Calculated properties

Within HSE03, In2SnS in R-3m is found to have a stiffness matrix element C44 of 19.85 GPa.
Within PET-MAD-S 1.6 (machine-learned potential), intermetallic Zn<sub>2</sub>Ag<sub>2</sub>Al in I4/mmm is found to have a stiffness matrix element C44 of 11.73 GPa, a Hill-averaged Poisson ratio of 0.386, an isotropic aggregate V<sub>P</sub> of 3.858 km s⁻¹, an isotropic aggregate V<sub>S</sub> of 1.665 km s⁻¹ and a Debye temperature from elastic wave velocities of 223.1 K.
Within PET-OMat-S (machine-learned potential), intermetallic BaRhAl<sub>2</sub> in R-3m is found to have a stiffness matrix element C44 of 15.54 GPa, a Hill-averaged Poisson ratio of 0.294, an isotropic aggregate V<sub>P</sub> of 4.419 km s⁻¹, an isotropic aggregate V<sub>S</sub> of 2.388 km s⁻¹ and a Debye temperature from elastic wave velocities of 272.1 K.
Within PET-OMAD-S (machine-learned potential), Al<sub>4</sub>BP<sub>5</sub> in R3m is found to have a stiffness matrix element C44 of 41.88 GPa, a Hill-averaged Poisson ratio of 0.281, an empirical Vickers hardness estimate of 6.999 GPa, an isotropic aggregate V<sub>P</sub> of 7.900 km s⁻¹, an isotropic aggregate V<sub>S</sub> of 4.363 km s⁻¹ and a Debye temperature from elastic wave velocities of 545.7 K.
Within SevenNet-l3i5 (machine-learned potential), Ag<sub>2</sub>CdPbTe<sub>4</sub> (silver cadmium lead telluride) in I-42m is found to have a stiffness matrix element C44 of 7.76 GPa, a Hill-averaged Poisson ratio of 0.382, an isotropic aggregate V<sub>P</sub> of 2.533 km s⁻¹, an isotropic aggregate V<sub>S</sub> of 1.108 km s⁻¹ and a Debye temperature from elastic wave velocities of 112.4 K.
Within PET-OMAD-S (machine-learned potential), ZrOTe in P4/nmm is found to have a stiffness matrix element C44 of 8.43 GPa and a Hill-averaged Poisson ratio of 0.288.
In4PAs2Sb in P-4m2 was studied in DFT-PBEsol, where its stiffness matrix element C44 equals 32.65 GPa, its Hill-averaged Poisson ratio equals 0.301, its empirical Vickers hardness estimate equals 3.755 GPa, its isotropic aggregate V<sub>P</sub> equals 4.002 km s⁻¹, its isotropic aggregate V<sub>S</sub> equals 2.135 km s⁻¹ and its Debye temperature from elastic wave velocities equals 231.2 K.
Within PET-OMat-S (machine-learned potential), Co2TiSi2 in I4/mmm is found to have a stiffness matrix element C44 of 70.11 GPa, a Hill-averaged Poisson ratio of 0.312, an isotropic aggregate V<sub>P</sub> of 6.907 km s⁻¹, an isotropic aggregate V<sub>S</sub> of 3.607 km s⁻¹ and a Debye temperature from elastic wave velocities of 512.9 K.
intermetallic Ba<sub>2</sub>SrAu in P4/mmm was studied in PET-MAD-S 1.6 (machine-learned potential), where its stiffness matrix element C44 equals 9.82 GPa, its Hill-averaged Poisson ratio equals 0.255, its isotropic aggregate V<sub>P</sub> equals 2.444 km s⁻¹, its isotropic aggregate V<sub>S</sub> equals 1.402 km s⁻¹ and its Debye temperature from elastic wave velocities equals 130.7 K.
Ba<sub>3</sub>La<sub>2</sub>Y<sub>2</sub>O<sub>9</sub> (barium lanthanum yttrium oxide) in R3 was studied in MACE-MPA-0 (machine-learned potential), where its stiffness matrix element C44 equals 28.48 GPa, its maximum phonon frequency at Γ (simulation cell) equals 592.2 cm⁻¹, its enthalpy of mixing ΔH<sub>mix</sub> from the R3 end members Ba<sub>3</sub>Y<sub>4</sub>O<sub>9</sub> and Ba<sub>3</sub>La<sub>4</sub>O<sub>9</sub> equals -5.913 meV per atom, its Hill-averaged Poisson ratio equals 0.320, its isotropic aggregate V<sub>P</sub> equals 5.070 km s⁻¹ and its isotropic aggregate V<sub>S</sub> equals 2.611 km s⁻¹.
Within DFT-PBEsol, TiMnRhPb in F-43m is found to have a stiffness matrix element C44 of 82.28 GPa, a Hill-averaged Poisson ratio of 0.324, an isotropic aggregate V<sub>P</sub> of 5.053 km s⁻¹, an isotropic aggregate V<sub>S</sub> of 2.581 km s⁻¹ and a Debye temperature from elastic wave velocities of 348.2 K.
Within PET-OMAD-S (machine-learned potential), hexagonal diamond Si in P63/mmc is found to have a stiffness matrix element C44 of 41.03 GPa, a Hill-averaged Poisson ratio of 0.256, an isotropic aggregate V<sub>P</sub> of 8.077 km s⁻¹, an isotropic aggregate V<sub>S</sub> of 4.625 km s⁻¹ and a Debye temperature from elastic wave velocities of 563.3 K. Experimentally, Si (Fd-3m) has a Poisson's ratio of 0.22 (polycrystal, polysilicon), a transverse speed of sound of 5.84 km/s (approximate, anisotropic) and a Debye temperature of 640 K. Experimentally, Si (cubic, Fd-3m) has a longitudinal speed of sound of 8.98 km/s (0 K).